| Crystal | System | Theory | Remark | Result |
|---|---|---|---|---|
| clean β-Si3N4(0001) slab | Ta atom (bonded to 5 N, and to N of the surface) of intact adsorbed Ta(NMe2)5, coverage 0.67 per nm² | r2SCAN+rVV10 | the surface is metastable, as it has a lower form; at best metastable, as a reacted form is lower | minimum bond distance r_min(Ta–N) 2.02 angstrom; longest Ta–N bond 2.38 angstrom; Ta–N bond length to the surface 2.19 angstrom; height relative to the topmost heavy atom of the surface before adsorption 2.1 angstrom |
| hydroxylated alpha-phase Al2O3 (0001) with 15.3 × 10¹⁴ bridging OH groups per cm² | Ta atom (in C12H29N3Ta; bonded to 3 N, and to 3 O of the surface) of the adsorbed product of the step O-H* + Ta(NtBu)(NEt2)3 → O-Ta(NtBu)(NEt2)2* + HNEt2, coverage 0.73 per nm² | r2SCAN+rVV10 | the product may have lower forms | minimum bond distance r_min(Ta–N) 1.80 angstrom; longest Ta–N bond 2.07 angstrom; min. Ta-O bond length (to surface) 2.02 angstrom; d_max(Ta–O_surf) 2.42 angstrom; height relative to the topmost heavy atom of the surface before adsorption 1.7 angstrom |